[optB88-vdW//rev-vdW-DF2] the reaction CH2CHCHC* → CHCHCHC* + H* on Si-terminated Mo3Si(110) (remark: the same calculation in rev-vdW-DF2 missed its lab check): Ea from the adsorbed reactant = 0.82 eV
[PBE0-D3(BJ)//ωB97X-D3(BJ)] gaseous OsOCl⁺, triplet, cation of: chlorooxoosmium (remark: a ground state's spin is unsure): electronic energy of the quintet relative to the triplet = 0.32 eV
[DFT-PBEsol] HfO₂ with the monoclinic P21/c structure and 12.5% cationic substitution by C, cell and ions relaxed to zero stress, single Hf₂₈C₄O₆₄ SQS cell: mean static dielectric constant at fixed strain = 16.7, smallest principal value of εr^S (static) = 14.8, intermediate principal component of the static permittivity tensor (clamped) = 16.8, greatest principal value of the static relative permittivity tensor at zero strain change = 18.5
[scalar-relativistic Hartree-Fock] an isolated pair of neutral Ni and Tl atoms, lowest electronic state found, relative to the separate atoms (remark: not checked against measurements; lacks spin-orbit coupling, which matters here): E_int at R = 1 Å = 190.6 eV, E_int at R = 1.1 Å = 124.1 eV, E_int at R = 1.2 Å = 81.82 eV, E_int at R = 1.3 Å = 54.08 eV, E_int at R = 1.4 Å = 36.06 eV, E_int at R = 1.5 Å = 24.20 eV
[r²SCAN+rVV10] clean (110) surface of molybdenum, reaction MoO2Br2 → MoO2Br* + Br* at a full inhibitor layer of acetic acid (bound by AcOH → C2H3O* + O* + ½ H2; 3.9 per nm²), supercell area of 1.54 nm² (remark: an unconfirmed saddle): shorter reacting Mo–Br bond distance at the saddle point = 2.98 angstrom, longer reacting Mo-Br distance at the transition state = 2.98 angstrom, transition-state Mo–Mo distance between the reacting atoms = 2.89 angstrom
[r²SCAN-D4//ωB97X-D3(BJ)] polar dissociation of an isolated WO₂I molecule to WO₂⁺ and I⁻ by electron impact (remark: not checked against measurements): thermochemical threshold Eth(0 K) = 9.26 eV
[DFT-PBEsol] Ni-doped polar orthorhombic ZrO₂ (Pca2₁) with Ni on 3.12% of cation sites and charge-compensating vacancies on 1.56% of O sites, cell and ions relaxed to zero stress, single Zr₃₁NiO₆₃ SQS cell (remark: not checked against measurements): mean electronic dielectric constant = 5.52
[ωB97M-V/SMD//B3LYP-D4] second intermediate in the aqueous oxidation of the Ge-Ge bond of GeF3-GeH3 (a cluster model of germanium) by H2O2, 3 further explicit waters, etchant at 1 mol/L, multistep oxidation; at this point: with the bond broken and nothing in its place: partial charge on the central Ge from IAO population analysis = 1.01 e, IAO charge on the leaving Ge = 0.80 e